DFT results

Task: estimate the hybrid DFT (HSE06) result for B6Ge in No. 166.
Answer: density of states within about 0.4 eV of the Fermi level 0.075 states/eV per atom, shear modulus (Hill average) 97.46 GPa, Young's modulus (Hill average) 245.4 GPa, elastic constant C11 427.1 GPa, elastic constant C12 110.9 GPa and elastic constant C13 61.04 GPa

Task: estimate the PET-OMat-S (machine-learned potential) result for ordered TaGe0.25Sn0.75 in No. 8.
Answer: formation energy 0.2 eV per atom

Task: estimate the DFT-PBEsol result for MgAs2O4 in No. 12.
Answer: formation energy -1.6 eV per atom

Q: What does DFT (r2SCAN) give for K2SCl4IBr in No. 79?
A: The lowest optical phonon at the zone centre (negative if imaginary) is 25.29 cm⁻¹, the mean electronic relative permittivity is 4.005, the long-wavelength refractive index (mean over directions) is 2.001 and the birefringence (extraordinary less ordinary index) is 0.263.